Calculations on V_N near the interfaces of SiO2 on polar-terminated GaN (3.9 Å into the GaN from interface 1, the Ga face, (0001), of GaN against SiO2, total charge +1, reaction: the N vacancy + H2 → 2 H on its cations) with r²SCAN (remark: one path at one site in one model; the H2 is bound to the site; the products have a lower arrangement; not checked against measurements) yield a reverse barrier of 1.92 eV and a reaction energy (final less initial state) of -1.87 eV.
With r2SCAN+rVV10, we obtain for graphene (free-standing) with a divacancy whose 4 rim atoms are N instead of C, plus one H atom (remark: barely checked against measurements) a binding energy (at its deepest site, against the free atom, positive if bound) of 3.96 eV, an energy relative to ½ H2 (at its deepest site) of -1.63 eV and an energy relative to an adatom on the pristine sheet (at its deepest site) of -3.11 eV.
Calculations on the reaction O-SiH2(NHtBu)* + H2O → O-SiH2(OH)* + tBuNH2 (co-reactant's ligand exchange; following O-H* + SiH2(NHtBu)2 → O-SiH2(NHtBu)* + tBuNH2; the grafted Si is bonded to two O of the surface) on hydroxylated monoclinic-phase HfO2 (-111), OH site density 2.3 per nm² terminal plus 2.3 per nm² bridging (cell cross-section 1.31 nm² parallel to the surface) with transition-state theory on RPBE//r2SCAN+rVV10 (remark: r2SCAN+rVV10 missed its lab check on barriers; a higher saddle may lie on the way; the barrier may be largely the molecule's release from another site) yield a log10 of the rate of crossing the barrier in s⁻¹ (from the gas at 1 Torr, per free site, 300 °C) of -9.6, a log10 of the rate of crossing the barrier in s⁻¹ (from the gas at 1 Torr, per free site, 400 °C) of -7.9, a log10 of the rate constant of crossing the barrier in s⁻¹ (from the adsorbed state, 100 °C) of -12.7, a log10 of the rate constant of crossing the barrier in s⁻¹ (from the adsorbed state, 200 °C) of -7.2, a log10 of the rate constant of crossing the barrier in s⁻¹ (from the adsorbed state, 300 °C) of -3.7 and a log10 of the rate constant of crossing the barrier in s⁻¹ (from the adsorbed state, 400 °C) of -1.2.
With HSE06 on r2SCAN geometries, we obtain for a Ga atom (bonded to 4 O; 2.67 Å from the defect) at an O vacancy (charge +2; the missing O was bonded to 1 In and 2 Ga; nearest metals In at 1.9 Å, Ga at 2.2 Å, Ga at 2.7 Å, Ga at 3.4 Å and Ga at 3.5 Å) in amorphous In-Ga-Zn oxide (In:Ga:Zn = 3:2:1) (remark: such values missed their lab check; a learned potential made the glass; includes a lasting rearrangement of the glass; the sign means little, as η is near 1) a quadrupole coupling C_Q of ⁷¹Ga of 17.7 MHz.